Computed values

According to HSE06, MnCo2Sn [Fm-3m] (-1.5% biaxial strain in the (001) plane) (remark: doubtful; without LO-TO splitting) has a highest phonon wavenumber at q = 0 (without LO–TO splitting) of 231 1/cm.

According to M06-2X, Zn5OSe4 [I-4m2] has a calculated E_gap of 4.86 eV.

At the HSE03 level, ordered In0.8Al0.2P [Imm2] shows a me* of 0.11 m_e.

According to PET-OMat-S+D3(BJ) (machine-learned potential), ZnSiN2 [R-3m] (at 2 GPa) has an average volume per atom of 8.5 Å3/atom.

According to LDA, B3As2Sb [Imm2] (uniaxial strain ε = -1.5% along [010]) has an average volume per atom of 14.6 Å3/atom.

According to PET-OMAD-S (machine-learned potential), BSi2As [I-42d] (external pressure of 3 GPa) has a lowest Γ-point phonon frequency excluding acoustic modes (imaginary reported as negative) of 142.0 1/cm.

At the vdW-DF2 level, Ag2Ru5 [I4/mmm] shows a near-Fermi-level density of states (DOS, window half-width ≈ 0.2 eV) of 1.077 states/eV per atom.

According to MACE-MPA-0 (machine-learned potential), MgMo4AlC2 [P-6m2] has a lowest Γ-point phonon frequency excluding acoustic modes (imaginary reported as negative) of 61.69 1/cm.

At the SevenNet-0 (machine-learned potential) level, La3Sb2Te [P-3m1] (remark: without LO-TO splitting) shows a highest phonon wavenumber at q = 0 (without LO–TO splitting) of 131 1/cm.

At the r²SCAN level, NbCrMo [Imma] shows a near-Fermi-level density of states (DOS, window half-width ≈ 0.4 eV) of 1.050 states/eV per atom, an ω_max(Γ) of the simulation cell of 379.0 1/cm and an alloy formation enthalpy from the Fd-3m parent compounds NbCr2 and NbMo2 of 28.91 meV atom⁻¹.

According to SevenNet-l3i5 (machine-learned potential), CsBiF4 [P4/mmm] has an average volume per atom of 19.2 Å3/atom.

According to HSE06+D3(BJ), W3S5Te [Cm] has a ΔHf of -0.85 eV/atom.

At the LDA level, InGaAl3P5 [R3m] shows a me* of 0.35 m_e.

According to PBEsol, Cs4SiGeS6 [Cm] (at 4 GPa) (remark: without LO-TO splitting) has a highest phonon wavenumber at q = 0 (without LO–TO splitting) of 594 1/cm.

At the r²SCAN level, ordered CdS0.25Te0.75 [R3m] shows a lowest Γ-point phonon frequency excluding acoustic modes (imaginary reported as negative) of 23.87 1/cm.

In experiments on MnAu2 (I4/mmm), the saturation moment per atom is 1.16 μB (tetragonal, in a saturating field, field-induced ferromagnetic state, extrapolated to infinite field and 0 K, magnetization). According to PBEsol, MnAu2 [I4/mmm] has a magnetic moment of 1.32 Bohr magnetons per atom.